Simulation summary

1. ordered CoSi₀.₇₅Ge₀.₂₅ (Im3̄m): PET-OMat-S (machine-learned potential) volume 11.2 Å³/atom
2. MoSiC₂ (P6₃mc), neutral Si-site vacancy, 32-atom host supercell, chemical potentials taken from the elemental phases: PBE (remark: doubtful: it includes the strain energy of another functional's geometry) formation energy 3.91 eV
3. MgZnO2 (P3m1), (11-20) surface, 9.8 Å film: HSE06@PBE theoretical band gap 3.86 eV; vs observed: Mg0.5Zn0.5O (alloy): band gap = 4.5 eV (film, metastable solid solution)
4. CoTiSi(010) slab (Pnma), d_slab = 7.3 Å: PBEsol mean distance to the nearest neighbour 2.321 Å, distance between the film's outermost nuclei 5.935 Å, shortest distance between two atoms 2.236 Å
5. Mo₃TiS₈ (P6̄m2): GFN1-xTB (tight binding) (remark: doubtful: it relaxed to a cell whose proportions differ from the given one's by over 8%) density of states within about 0.4 eV of the Fermi level 0.252 states/eV per atom
6. ordered InSe₀.₅S₀.₅ (P3̄m1), atomically thin sheet, 1-layer slab: PET-OMat-S (machine-learned potential) (remark: doubtful: it includes the strain energy of another functional's geometry) formation energy -0.52 eV/atom
7. Zr₂HfS₂Se₄ (P3m1), Bi-on-Se substitution (site 3 of 4), on 1 of 16 sublattice sites: PBEsol (remark: doubtful: it includes the strain energy of another functional's geometry) substitution energy 2.40 eV
8. GaYSc₈N₁₀ (P2/m): PBEsol energy of mixing from Sc4GaN5 and Sc4YN5 in the R-3m structure 19.77 meV/atom
9. Sc2Ge2S5 (P-3m1): HSE06 theoretical band gap 1.38 eV
10. Al₂NiCu₅ (Pn3̄m): LDA (remark: doubtful: it includes the strain energy of another functional's geometry) formation energy -0.21 eV/atom
11. MnP-type CrAs(100) slab, d_slab = 5.6 Å: PBEsol (remark: doubtful: the cells may differ in a second way, such as a distortion that only some of them made, so their differences needn't come from the stated change) mean distance to the nearest neighbour 2.393 Å, distance between the film's outermost nuclei 5.937 Å, shortest distance between two atoms 2.356 Å
12. Al3InN4 (Pm-3m): PBE theoretical band gap 1.92 eV